Ba₂Pd₄GeAs₃ (space group P4̄m2) was studied in r²SCAN, where its plasma frequency equals 3.93 eV, its rms Fermi velocity equals 4.71 ×10⁵ m/s, its resistivity times mean free path equals 15.9 ×10⁻¹⁶ Ω m², its lowest plasma frequency equals 2.03 eV, its highest plasma frequency equals 4.60 eV and its resistivity times mean free path along best axis equals 11.9 ×10⁻¹⁶ Ω m².
Within r²SCAN, La₃NiCu₃ (space group Imm2) is found to have a plasma frequency of 3.31 eV, a rms Fermi velocity of 3.48 ×10⁵ m/s, a resistivity times mean free path of 16.7 ×10⁻¹⁶ Ω m², a lowest plasma frequency of 2.83 eV, a highest plasma frequency of 3.66 eV and a resistivity times mean free path along best axis of 14.4 ×10⁻¹⁶ Ω m².